Calculated properties

- amorphous InGaZnO4 of low density (5.24 g/cm³), O atom (bonded to 1 Ga and 2 Zn at 1.81 to 1.93 Å), defect-free, quenched sample 1: LAK on r²SCAN geometries (remark: such values missed their lab check; a learned potential made the glass) quadrupole coupling C_Q of ¹⁷O 5.53 MHz